First-principles data

SrTiO3 (space group R-3c), Ba substituting for Sr, 1 in 8 | DFT (r2SCAN) (remark: doubtful) | energy of substitution: 0.3 eV
tetragonal YC2 (space group I4/mmm), F_C, 1-in-16 replacement | PET-MAD-S 1.6 (machine-learned potential) | energy of substitution: -2.5 eV
Hf2Nb3C5 (space group C2/m), Mo_Nb (site 1 of 2), 1-in-9 replacement | hybrid DFT (HSE06) | energy of substitution: 1.5 eV
Nb3V2C2N3 (space group P3m1), Ta_Nb (site 1 of 3), 1-in-12 replacement | DFT (r2SCAN) | energy of substitution: -0.1 eV
La6RhCo (space group R-3), Ni substituting for Rh, 1 in 4 | hybrid DFT (HSE06) | energy of substitution: 1.5 eV
ordered In0.5Al0.5Sb (space group R3m), Ge_In, -1% equibiaxial strain in (0001) ∥ cubic {111}, replacing 1 in every 7 | DFT-PBEsol (remark: doubtful) | energy of substitution: 0.6 eV
AgGaSe2 (space group P-4m2), Cd_Ga, 1-in-8 replacement | mBEEF (remark: doubtful: it includes the strain energy of another functional's geometry) | energy of substitution: 0.5 eV
Ta4RhCo (space group P4/mcc), Al_Co, 1-in-4 replacement | DFT-PBEsol | energy of substitution: 1.0 eV
SnSi6CGe6 (space group Cm), Bi_Ge (site 6 of 6), 1-in-18 replacement | PET-OMat-S (machine-learned potential) | energy of substitution: 1.2 eV
NaH3N2C2O3 (space group P2_1/m), P_O (site 1 of 3), 1-in-12 replacement | DFT (LDA) (remark: doubtful: it includes the strain energy of another functional's geometry) | energy of substitution: 4.4 eV
HfPdSn (space group P6_3mc), Sc_Hf, 1-in-12 replacement | hybrid DFT (HSE06) | energy of substitution: -0.8 eV
BaCoGa6 (space group P4/mmm), Ru_Co, 1-in-4 replacement | DFT (r2SCAN) | energy of substitution: -0.3 eV